Relaxed structures from a DFT study of interstitial Mg at the perfect basal screw dislocation in AlN (P63mc)

They can include metastable forms and reference structures, such as a clean host or a free molecule. Learned potentials proposed many of the starting structures, and made any amorphous part.

The defect in the perfect supercell (Al288MgN288, charge -1), relaxed in r2SCAN:
577
Lattice="16.144 -14.9349 0 16.144 14.9349 0 0 0 12.4276" pbc="T T T"
N 14.345 -10.543 0.01
Al 17.95 -10.152 0.024
N 12.545 -8.065 -0.001
N 17.943 -8.113 0.011
N 23.318 -8.062 0.001
Al 19.721 -7.509 -0.001
N 19.733 -5.587 0.001
Al 17.938 -5.007 0.002
N 12.55 -3.09 -0.001
N 17.937 -3.098 0
Al 14.349 -2.513 -0.001
N 3.562 -0.635 0.043
Al 17.936 -0.022 -0.001
N 7.165 1.884 0
N 28.704 1.884 0
Al 8.966 2.475 0
N 8.967 4.372 0
Al 7.176 4.973 -0.001
Al 14.34 7.421 0.003
N 14.334 9.311 0.009
N 18.063 -12.218 0.217
Mg 2.452 1.033 1.132
Al 17.043 -7.51 1.546
Al 20.629 -4.99 1.547
Al 27.803 -2.504 1.548
N 0.946 -0.63 1.54
N 27.808 -0.605 1.545
Al 26.015 -0.013 1.548
Al 31.431 0.016 1.519
N 4.438 1.842 1.527
Al 27.803 2.478 1.549
N 17.039 4.364 1.55
Al 17.036 7.436 1.549
N 17.037 9.341 1.546
Al 15.238 9.921 1.547
N 15.246 11.822 1.544
Al 17.035 12.396 1.55
N 15.246 -13.009 1.561
N 11.655 -10.557 1.554
Al 15.17 -9.873 1.577
Al 20.675 -9.874 1.584
N 9.862 -8.072 1.553
N 15.205 -8 1.559
N 20.65 -8.003 1.585
Al 11.655 -7.478 1.554
Al 22.438 -7.447 1.557
N 6.279 -5.589 1.551
N 11.656 -5.578 1.554
N 17.039 -5.588 1.556
N 22.434 -5.557 1.552
Al 9.863 -4.997 1.552
Al 15.247 -5.002 1.554
Al 26.01 -4.991 1.551
N 4.489 -3.107 1.558
N 9.861 -3.096 1.551
N 15.244 -3.096 1.554
N 20.63 -3.088 1.55
N 26.01 -3.092 1.551
Al 6.301 -2.547 1.552
Al 11.656 -2.506 1.552
Al 17.039 -2.51 1.551
Al 22.422 -2.501 1.551
N 6.346 -0.642 1.558
N 11.656 -0.607 1.552
N 17.038 -0.608 1.551
N 22.422 -0.602 1.551
Al 4.597 -0.132 1.565
Al 9.866 -0.021 1.551
Al 15.245 -0.023 1.551
Al 20.627 -0.019 1.551
N 9.859 1.879 1.552
N 15.244 1.877 1.551
N 20.628 1.881 1.551
N 26.011 1.886 1.551
Al 6.275 2.469 1.556
Al 11.656 2.466 1.552
Al 17.038 2.464 1.551
Al 22.422 2.47 1.55
N 6.288 4.369 1.567
N 11.655 4.364 1.552
N 22.42 4.37 1.551
Al 15.244 4.947 1.552
Al 9.865 4.961 1.552
Al 20.627 4.954 1.551
Al 26.006 4.963 1.552
N 15.245 6.845 1.553
N 9.864 6.86 1.552
N 20.627 6.856 1.55
Al 11.657 7.446 1.551
Al 22.422 7.443 1.551
N 11.656 9.346 1.552
Al 20.628 9.921 1.553
Al 16.912 -12.165 1.659
N 16.945 -10.335 1.687
N 17.937 -13.092 3.052
Al 14.325 -12.443 3.115
N 14.319 -10.544 3.126
N 19.728 -10.53 3.102
Al 12.534 -9.961 3.117
N 12.544 -8.061 3.113
N 23.325 -8.065 3.108
N 17.954 -8.002 3.142
Al 8.968 -7.488 3.107
Al 14.334 -7.452 3.121
Al 19.741 -7.431 3.124
N 8.969 -5.588 3.108
N 14.341 -5.56 3.118
N 25.114 -5.579 3.105
N 19.736 -5.545 3.115
Al 7.177 -5.009 3.11
Al 12.549 -4.987 3.109
Al 17.931 -4.991 3.106
Al 23.323 -4.98 3.108
N 7.18 -3.109 3.114
N 12.55 -3.089 3.107
N 17.934 -3.089 3.107
N 23.322 -3.083 3.107
N 28.703 -3.095 3.1
Al 3.588 -2.533 3.11
Al 8.973 -2.513 3.11
Al 14.348 -2.508 3.105
Al 19.73 -2.507 3.104
Al 25.115 -2.5 3.103
N 3.581 -0.609 3.097
N 8.98 -0.612 3.112
N 14.347 -0.608 3.105
N 19.73 -0.605 3.104
N 25.116 -0.601 3.101
N 30.513 -0.596 3.08
Al 7.2 -0.024 3.124
Al 12.554 -0.022 3.107
Al 17.936 -0.022 3.104
Al 23.321 -0.014 3.103
Al 28.708 -0.016 3.094
N 7.165 1.875 3.106
N 12.552 1.877 3.105
N 17.936 1.878 3.103
N 23.319 1.885 3.104
N 28.692 1.884 3.107
Al 3.601 2.522 3.134
Al 8.967 2.471 3.106
Al 14.347 2.463 3.105
Al 19.73 2.467 3.104
Al 25.113 2.473 3.104
N 8.971 4.369 3.108
N 14.346 4.362 3.104
N 19.729 4.367 3.103
N 25.11 4.373 3.106
Al 7.186 4.97 3.112
Al 12.554 4.954 3.104
Al 17.935 4.951 3.103
Al 23.317 4.958 3.105
N 12.553 6.853 3.103
N 17.936 6.852 3.101
N 23.317 6.859 3.105
Al 14.346 7.439 3.103
Al 19.73 7.438 3.105
Al 8.973 7.457 3.106
N 14.345 9.337 3.101
N 19.729 9.341 3.105
Al 12.555 9.938 3.102
Al 17.934 9.92 3.103
N 17.937 11.828 3.106
Al 14.352 12.433 3.092
Al 17.939 -9.873 3.163
Al 1.745 -0.129 3.201
N 27.807 -0.605 4.649
N 15.25 -13.049 4.653
Al 17.042 -12.462 4.663
N 11.648 -10.56 4.667
N 17.047 -10.563 4.675
Al 15.245 -9.962 4.665
Al 20.633 -9.95 4.67
N 9.86 -8.073 4.662
N 15.247 -8.06 4.663
N 20.635 -8.056 4.667
Al 11.652 -7.479 4.666
Al 22.427 -7.47 4.661
Al 17.035 -7.448 4.679
N 6.276 -5.592 4.661
N 11.655 -5.58 4.664
N 17.034 -5.557 4.671
N 22.424 -5.572 4.659
Al 9.863 -4.997 4.663
Al 15.241 -4.979 4.668
Al 20.631 -4.974 4.665
Al 26.011 -4.991 4.657
N 4.483 -3.104 4.66
N 9.864 -3.097 4.663
N 15.243 -3.083 4.664
N 20.631 -3.079 4.662
N 26.011 -3.092 4.656
Al 6.278 -2.515 4.662
Al 11.658 -2.507 4.663
Al 17.039 -2.504 4.66
Al 22.424 -2.496 4.659
Al 27.805 -2.505 4.654
N 0.863 -0.643 4.702
N 6.274 -0.611 4.658
N 11.659 -0.608 4.662
N 17.039 -0.605 4.659
N 22.423 -0.599 4.656
Al 4.485 -0.014 4.668
Al 9.869 -0.02 4.666
Al 15.244 -0.023 4.659
Al 20.627 -0.017 4.657
Al 26.012 -0.015 4.654
Al 31.366 -0.017 4.66
N 4.481 1.888 4.66
N 9.86 1.879 4.659
N 15.244 1.876 4.657
N 20.628 1.882 4.657
N 26.007 1.884 4.659
Al 6.28 2.479 4.665
Al 11.656 2.467 4.658
Al 17.038 2.463 4.656
Al 22.422 2.47 4.657
Al 27.798 2.475 4.662
N 6.278 4.377 4.659
N 11.658 4.366 4.657
N 17.038 4.362 4.654
N 22.421 4.37 4.658
Al 15.244 4.95 4.656
Al 9.868 4.961 4.66
Al 20.627 4.953 4.657
Al 26.003 4.963 4.663
N 15.244 6.849 4.655
N 9.867 6.86 4.658
N 20.627 6.853 4.656
Al 11.659 7.448 4.656
Al 17.037 7.436 4.654
Al 22.42 7.442 4.66
N 11.658 9.348 4.654
N 17.034 9.338 4.652
Al 15.237 9.925 4.654
Al 20.627 9.927 4.661
N 15.234 11.825 4.652
Al 17.024 12.387 4.672
N 17.938 -13.054 6.205
Al 14.352 -12.458 6.219
N 14.35 -10.559 6.217
N 19.733 -10.556 6.213
Al 12.556 -9.971 6.216
Al 17.936 -9.963 6.23
N 12.554 -8.07 6.215
N 17.938 -8.062 6.22
N 23.322 -8.067 6.211
Al 8.965 -7.486 6.215
Al 14.349 -7.48 6.22
Al 19.73 -7.468 6.216
N 8.965 -5.586 6.214
N 14.345 -5.579 6.218
N 19.731 -5.569 6.213
N 25.113 -5.581 6.209
Al 7.173 -5 6.214
Al 12.553 -4.994 6.217
Al 17.937 -4.981 6.221
Al 23.321 -4.986 6.212
N 7.172 -3.099 6.215
N 12.553 -3.094 6.216
N 17.938 -3.083 6.216
N 23.32 -3.088 6.21
N 28.695 -3.101 6.208
Al 3.581 -2.518 6.215
Al 8.966 -2.509 6.215
Al 14.347 -2.503 6.217
Al 19.731 -2.497 6.214
Al 25.113 -2.502 6.208
N 3.584 -0.612 6.211
N 8.962 -0.609 6.215
N 14.347 -0.605 6.215
N 19.731 -0.599 6.212
N 25.11 -0.603 6.206
N 30.479 -0.613 6.204
Al 1.79 -0.017 6.224
Al 7.169 -0.019 6.219
Al 12.554 -0.021 6.215
Al 17.936 -0.019 6.213
Al 23.318 -0.013 6.209
Al 28.692 -0.015 6.209
N 7.171 1.881 6.212
N 12.552 1.878 6.211
N 17.936 1.88 6.211
N 23.318 1.885 6.211
N 28.701 1.885 6.21
Al 3.584 2.48 6.224
Al 8.967 2.471 6.213
Al 14.347 2.462 6.21
Al 19.731 2.464 6.211
Al 25.112 2.473 6.212
N 8.968 4.371 6.21
N 14.347 4.36 6.207
N 19.731 4.362 6.209
N 25.108 4.372 6.215
Al 17.937 4.945 6.207
Al 7.177 4.969 6.213
Al 12.556 4.953 6.209
Al 23.316 4.957 6.213
N 17.937 6.843 6.203
N 12.553 6.852 6.208
N 23.317 6.857 6.212
Al 14.346 7.438 6.207
Al 19.73 7.435 6.21
Al 8.971 7.454 6.21
N 14.344 9.337 6.205
N 19.729 9.335 6.211
Al 12.553 9.935 6.209
Al 17.933 9.916 6.208
N 17.937 11.814 6.205
Al 14.343 12.421 6.211
N 0.889 -0.621 7.727
N 17.027 9.305 7.744
N 15.248 -13.058 7.765
Al 17.038 -12.455 7.786
N 11.656 -10.559 7.767
N 17.042 -10.558 7.767
Al 15.249 -9.971 7.776
Al 20.628 -9.959 7.765
N 9.862 -8.073 7.767
N 15.246 -8.069 7.77
N 20.633 -8.06 7.761
Al 11.658 -7.484 7.769
Al 17.041 -7.479 7.779
Al 22.424 -7.472 7.764
N 6.278 -5.592 7.765
N 11.655 -5.583 7.768
N 17.038 -5.577 7.769
N 22.424 -5.573 7.764
Al 9.862 -4.997 7.768
Al 15.245 -4.993 7.77
Al 20.629 -4.981 7.765
Al 26.009 -4.993 7.761
N 4.485 -3.107 7.762
N 9.86 -3.096 7.769
N 15.245 -3.092 7.768
N 20.63 -3.083 7.765
N 26.004 -3.095 7.761
Al 6.273 -2.51 7.767
Al 11.656 -2.508 7.769
Al 17.039 -2.504 7.77
Al 22.423 -2.499 7.764
Al 27.796 -2.506 7.76
N 6.267 -0.609 7.769
N 11.653 -0.608 7.768
N 17.039 -0.605 7.767
N 22.423 -0.601 7.764
N 27.786 -0.607 7.754
Al 4.472 -0.021 7.779
Al 9.859 -0.021 7.769
Al 15.245 -0.02 7.768
Al 20.628 -0.018 7.767
Al 26.002 -0.013 7.761
Al 31.381 -0.027 7.76
N 4.483 1.882 7.77
N 9.863 1.878 7.764
N 15.244 1.879 7.765
N 20.628 1.881 7.766
N 26.009 1.886 7.764
Al 6.274 2.478 7.766
Al 11.657 2.466 7.764
Al 17.039 2.463 7.765
Al 22.422 2.468 7.766
Al 27.805 2.477 7.767
N 6.28 4.378 7.763
N 11.659 4.364 7.761
N 17.039 4.362 7.763
N 22.422 4.366 7.766
Al 15.242 4.941 7.761
Al 20.628 4.947 7.763
Al 9.87 4.961 7.761
Al 26.008 4.961 7.767
N 15.24 6.835 7.757
N 20.63 6.844 7.76
N 9.866 6.859 7.761
Al 11.658 7.444 7.761
Al 17.032 7.416 7.753
Al 22.421 7.442 7.765
N 11.653 9.342 7.758
Al 15.241 9.919 7.76
Al 20.629 9.926 7.763
N 15.243 11.821 7.762
Al 17.038 12.414 7.759
N 17.944 -13.062 9.316
Al 14.367 -12.457 9.33
N 14.343 -10.558 9.32
N 19.742 -10.542 9.321
Al 12.558 -9.972 9.321
Al 17.924 -9.976 9.343
N 12.553 -8.07 9.321
N 17.944 -8.064 9.319
N 23.328 -8.061 9.313
Al 8.965 -7.487 9.319
Al 14.351 -7.484 9.326
Al 19.726 -7.456 9.307
N 8.964 -5.586 9.32
N 14.347 -5.581 9.32
N 19.73 -5.561 9.312
N 25.116 -5.58 9.316
Al 7.171 -4.999 9.319
Al 12.555 -4.996 9.321
Al 17.932 -4.995 9.327
Al 23.324 -4.982 9.315
N 7.167 -3.096 9.323
N 12.554 -3.095 9.32
N 17.935 -3.092 9.322
N 23.321 -3.085 9.316
N 28.683 -3.108 9.309
Al 3.576 -2.531 9.315
Al 8.962 -2.508 9.321
Al 14.349 -2.509 9.322
Al 19.73 -2.508 9.322
Al 25.114 -2.502 9.316
N 3.568 -0.624 9.333
N 8.956 -0.608 9.322
N 14.347 -0.608 9.32
N 19.731 -0.606 9.319
N 25.113 -0.603 9.318
N 30.443 -0.618 9.288
Al 1.764 -0.027 9.295
Al 7.16 -0.018 9.324
Al 12.554 -0.021 9.319
Al 17.937 -0.021 9.321
Al 23.319 -0.016 9.319
Al 28.68 -0.011 9.306
N 7.177 1.881 9.313
N 12.552 1.878 9.319
N 17.936 1.879 9.319
N 23.32 1.883 9.319
N 28.701 1.888 9.317
Al 3.574 2.492 9.316
Al 8.97 2.472 9.315
Al 14.347 2.463 9.319
Al 19.73 2.465 9.319
Al 25.114 2.472 9.319
N 8.978 4.37 9.312
N 14.345 4.362 9.318
N 19.73 4.365 9.318
N 25.111 4.372 9.32
Al 12.55 4.948 9.317
Al 17.935 4.947 9.317
Al 7.193 4.975 9.306
Al 23.318 4.956 9.319
N 12.546 6.845 9.316
N 17.935 6.848 9.314
N 23.316 6.855 9.318
Al 14.339 7.42 9.306
Al 19.738 7.42 9.315
Al 8.975 7.457 9.315
N 14.332 9.309 9.297
N 19.746 9.31 9.314
Al 12.548 9.929 9.311
Al 17.95 9.86 9.281
N 17.966 11.727 9.252
Al 14.333 12.417 9.312
N 16.842 13.984 10.548
N 17.021 -10.566 10.844
Al 20.685 -9.872 10.82
N 20.653 -7.999 10.842
Al 31.364 -0.031 10.83
Al 16.969 12.185 10.758
N 15.245 -13.066 10.879
N 11.656 -10.56 10.874
Al 15.268 -9.977 10.873
N 9.861 -8.074 10.872
N 15.238 -8.065 10.879
Al 11.655 -7.482 10.872
Al 17.051 -7.517 10.896
Al 22.44 -7.449 10.867
N 6.276 -5.596 10.872
N 11.654 -5.582 10.873
N 17.041 -5.594 10.878
N 22.435 -5.558 10.872
Al 9.863 -4.997 10.872
Al 15.252 -4.999 10.873
Al 20.627 -4.998 10.876
Al 26.011 -4.993 10.87
N 4.477 -3.114 10.871
N 9.863 -3.097 10.871
N 15.247 -3.095 10.873
N 20.629 -3.093 10.874
N 26.008 -3.094 10.87
Al 6.264 -2.503 10.872
Al 11.656 -2.507 10.872
Al 17.04 -2.51 10.876
Al 22.421 -2.504 10.871
Al 27.802 -2.509 10.867
N 6.246 -0.596 10.881
N 11.656 -0.607 10.871
N 17.039 -0.608 10.874
N 22.422 -0.603 10.872
N 27.802 -0.607 10.871
Al 4.432 0.016 10.897
Al 9.865 -0.019 10.869
Al 15.245 -0.023 10.874
Al 20.627 -0.02 10.873
Al 26.011 -0.014 10.872
N 4.491 1.926 10.877
N 9.859 1.881 10.873
N 15.244 1.877 10.873
N 20.628 1.881 10.872
N 26.012 1.885 10.872
Al 6.295 2.49 10.856
Al 11.655 2.466 10.872
Al 17.038 2.464 10.872
Al 22.423 2.468 10.872
Al 27.808 2.474 10.871
N 6.309 4.389 10.855
N 11.655 4.363 10.872
N 17.038 4.364 10.871
N 22.422 4.367 10.873
Al 15.243 4.948 10.871
Al 20.628 4.949 10.873
Al 9.864 4.96 10.871
Al 26.009 4.961 10.872
N 15.24 6.849 10.869
N 20.629 6.847 10.874
N 9.862 6.859 10.871
Al 11.657 7.442 10.87
Al 17.036 7.43 10.868
Al 22.421 7.44 10.871
N 11.658 9.342 10.869
N 17.031 9.338 10.861
Al 15.202 9.862 10.865
Al 20.627 9.92 10.866
N 15.166 11.728 10.863
Al 17.136 -12.632 11.036
Al 1.562 -0.395 12.02
Al 14.352 -12.444 12.413
N 19.894 -10.335 12.412
Al 12.552 -9.965 12.424
Al 8.968 -7.488 12.426
Al 14.337 -7.46 12.416
N 8.967 -5.587 12.426
N 14.341 -5.565 12.423
N 25.117 -5.58 12.425
Al 7.175 -5.006 12.42
Al 12.551 -4.989 12.426
Al 23.327 -4.976 12.425
N 7.174 -3.105 12.416
N 23.323 -3.081 12.426
N 28.692 -3.104 12.425
Al 3.589 -2.541 12.426
Al 8.969 -2.511 12.422
Al 19.73 -2.509 12.426
Al 25.116 -2.499 12.424
N 8.971 -0.61 12.421
N 14.347 -0.61 12.426
N 19.73 -0.606 12.426
N 25.115 -0.601 12.425
N 30.51 -0.622 12.417
Al 7.187 -0.018 12.41
Al 12.555 -0.023 12.425
Al 23.32 -0.017 12.425
Al 28.712 -0.017 12.42
N 12.552 1.878 12.426
N 17.936 1.879 12.425
N 23.32 1.883 12.425
Al 14.347 2.464 12.426
Al 19.73 2.466 12.426
Al 25.114 2.472 12.425
Al 3.742 2.771 12.369
N 14.346 4.364 12.425
N 19.729 4.366 12.426
N 25.111 4.372 12.426
Al 12.55 4.949 12.425
Al 17.935 4.95 12.425
Al 23.318 4.957 12.425
N 12.547 6.846 12.425
N 17.934 6.853 12.422
N 23.318 6.857 12.426
Al 19.73 7.437 12.424
Al 8.971 7.455 12.425
N 19.727 9.342 12.424
Al 12.55 9.931 12.425
Al 17.932 9.914 12.419
N 17.917 11.836 12.391
Al 14.345 12.407 12.414
